Calculated properties

Crystal & Symmetry & Case & Theory & Remark & Result \\
\hline
TiIrO3 & R3 & - & GGA-PBE & - & DOS near EF (about ±0.2 eV) 0.907 states/eV per atom; largest local spin magnetic moment μ_spin 0.252 μ_B \\
Ga3AsSb2 & P3m1 & under biaxial strain of +3% in the (0001) plane & PBE+D3 & - & DOS near EF (about ±0.2 eV) 0.058 states/eV per atom; strain-induced change in total energy 16.14 meV per atom; mean biaxial stress (tension positive) 3.138 GPa \\
rock-salt CdTe & Fm-3m & - & LDA & - & DOS near EF (about ±0.2 eV) 0.472 states/eV per atom; average electron speed at the Fermi level 5.605 10⁵ m/s \\
B2 LuAu & Pm-3m & fixed YAu cell & AM05 & - & DOS near EF (about ±0.2 eV) 0.493 states/eV per atom; average electron speed at the Fermi level 7.026 10⁵ m/s; GH 41.49 GPa; Young's modulus (Voigt–Reuss–Hill average) 107.9 GPa; single-crystal elastic constant C11 138.8 GPa; single-crystal elastic constant C12 66.03 GPa \\
HfNi2 & I4/mmm & - & GGA-PBE & - & DOS near EF (about ±0.2 eV) 0.770 states/eV per atom; average electron speed at the Fermi level 3.330 10⁵ m/s \\
RuNiPt2 & P4/mmm & - & GGA-PBEsol & - & DOS near EF (about ±0.2 eV) 1.541 states/eV per atom; average electron speed at the Fermi level 2.961 10⁵ m/s; Drude plasma energy ħω_p averaged over directions 6.913 eV; intraband plasma energy for polarisation parallel to the basal plane 6.979 eV; Drude plasma energy ħω_p along the c axis 6.777 eV; direction-averaged resistivity scaling figure of merit (ρ0λ) 4.673 10⁻¹⁶ Ω m² \\
Fe2Co3Pt3 & R-3m & - & RPBE & - & DOS near EF (about ±0.2 eV) 0.942 states/eV per atom; degree of spin polarisation around EF -65.71 %; largest local spin magnetic moment μ_spin 2.867 μ_B \\
Ti4Fe2O & C2/m & under biaxial strain of +0.5% in the (001) plane & GGA-PBE & doubtful & DOS near EF (about ±0.2 eV) 0.937 states/eV per atom; strain-induced change in total energy 0.455 meV per atom; mean biaxial stress (tension positive) 1.066 GPa \\
ordered PdGe0.5Si0.5 & Pmc21 & shear strain of +2.25% between the [001] and [010] directions & GGA-PBEsol & - & DOS near EF (about ±0.2 eV) 0.256 states/eV per atom \\
TaWCo4 & F-43m & - & GGA-PBEsol & - & DOS near EF (about ±0.2 eV) 1.607 states/eV per atom; degree of spin polarisation around EF -9.60 %; largest local spin magnetic moment μ_spin 0.176 μ_B \\
TiAs & P63/mmc & - & GGA-PBE & - & DOS near EF (about ±0.2 eV) 0.470 states/eV per atom \\
fluorite-type CoSi2 & Fm-3m & pressurized to 15 GPa & LDA (VWN) & - & DOS near EF (about ±0.2 eV) 0.314 states/eV per atom; average electron speed at the Fermi level 7.929 10⁵ m/s \\
Mn2Au3Ni3 & P-4m2 & - & LDA & doubtful & DOS near EF (about ±0.2 eV) 0.254 states/eV per atom; degree of spin polarisation around EF 38.68 % \\
GeVCSn & P-4m2 & - & GGA-PBEsol & - & DOS near EF (about ±0.2 eV) 0.618 states/eV per atom; degree of spin polarisation around EF 24.00 %; largest local spin magnetic moment μ_spin 0.833 μ_B \\
ordered Hf0.5Ti0.5Se2 & P-4m2 & - & GGA-PBE & doubtful & DOS near EF (about ±0.2 eV) 0.113 states/eV per atom \\
ZrPtSi2 & Pmn21 & - & GGA-PBEsol & - & DOS near EF (about ±0.2 eV) 0.285 states/eV per atom \\